Computed values

* TiNiCuZn (P4mm), Fe substituting for Ni, 12.5% Fe: DFT (PBE) a-axis lattice constant 3.016 Å, length of lattice vector c 5.917 Å, average bond length at the dopant site (14 nearest neighbors) 2.749 Å, relative change in volume per atom -0.441 %
* hexagonal Na3P (P63/mmc), Sn(P), on 1 of 6 sublattice sites: DFT (PBE) a-axis lattice constant 5.041 Å, length of lattice vector c 9.052 Å, average bond length at the dopant site (11 nearest neighbors) 3.218 Å, relative change in volume per atom 5.755 %
* ScSbSe2Te (R3m), Br substituting for Se (6-fold site), 1 in 14: PBE+D3(BJ) a-axis lattice constant 3.984 Å, length of lattice vector c 28.73 Å, average bond length at the dopant site (6 nearest neighbors) 3.065 Å, relative change in volume per atom 0.358 %
* SnCdS3 (R-3): DFT (PBE) a-axis lattice constant 6.628 Å, length of lattice vector c 18.04 Å
* TiCoNi2Si2 (Pmc21): DFT-LDA a-axis lattice constant 3.467 Å, lattice parameter b 6.846 Å, length of lattice vector c 5.884 Å
* CdHgTe2 (P-4m2), Ga substituting for Cd, 1 in 8: r2SCAN meta-GGA a-axis lattice constant 4.650 Å, length of lattice vector c 6.568 Å, average bond length at the dopant site (4 nearest neighbors) 2.701 Å, relative change in volume per atom 0.201 %
* zinc-blende CdO: DFT (PBE) a-axis lattice constant 5.154 Å, D_calc 6.229 g/cc, average nearest-neighbour interatomic distance 2.232 Å, average distance from Cd to its 4 nearest neighbors 2.232 Å; vs experiment: CdO (rock-salt, Fm-3m): density = 8.15 g/cm³
* Sn2S3Se (Ima2), Fe(Sn) (next to 5 S and 1 Se), on 1 of 8 sublattice sites: DFT (PBE) a-axis lattice constant 7.620 Å, lattice parameter b 10.52 Å, length of lattice vector c 7.360 Å, average bond length at the dopant site (6 nearest neighbors) 2.351 Å, relative change in volume per atom -3.003 %
* MoWS4 (P-6m2), Nb(Mo), 1-in-4 doping, with +2% equibiaxial strain parallel to (0001): PBE+D3(BJ) a-axis lattice constant 3.213 Å, length of lattice vector c 11.93 Å, average bond length at the dopant site (6 nearest neighbors) 2.439 Å, relative change in volume per atom -0.807 %
* ZnMg3O4 (Pm-3m), Bi(Mg), doped with 8.33% bismuth: r2SCAN meta-GGA a-axis lattice constant 4.331 Å, average bond length at the dopant site (6 nearest neighbors) 2.321 Å, relative change in volume per atom 7.921 %
* ZrHf6N7 (C2/m): DFT (PBE) a-axis lattice constant 10.15 Å, lattice parameter b 4.545 Å, length of lattice vector c 7.188 Å, lattice parameter β (conventional cell) 98.16 deg
* GaZrHf2 (Pmm2): r2SCAN meta-GGA a-axis lattice constant 3.145 Å, lattice parameter b 4.962 Å, length of lattice vector c 5.265 Å, D_calc 10.47 g/cc, average nearest-neighbour interatomic distance 2.998 Å, average distance from Ga to its 12 nearest neighbors 3.069 Å
* TiSiO4 (C2), biaxially strained by +0.5% in the (110) plane ({100} in cubic notation): DFT (PBE) a-axis lattice constant 7.891 Å, lattice parameter b 7.991 Å, length of lattice vector c 5.615 Å
* ZnCu3Mg2 (R-3m), Cd(Zn), on 1 of 4 sublattice sites: DFT (PBE) a-axis lattice constant 5.073 Å, length of lattice vector c 12.41 Å, average bond length at the dopant site (6 nearest neighbors) 2.618 Å, relative change in volume per atom 2.415 %
* AuSbTe2 (R3m): DFT (PBEsol) a-axis lattice constant 4.145 Å, length of lattice vector c 21.28 Å, D_calc 9.029 g/cc, average nearest-neighbour interatomic distance 2.870 Å, smallest interatomic separation 2.785 Å
* Hf3S4Se2 (C2/m): PBE+D3(BJ) a-axis lattice constant 13.38 Å, lattice parameter b 3.645 Å, length of lattice vector c 8.628 Å, D_calc 6.713 g/cc, average nearest-neighbour interatomic distance 2.561 Å, lattice parameter β (conventional cell) 105.0 deg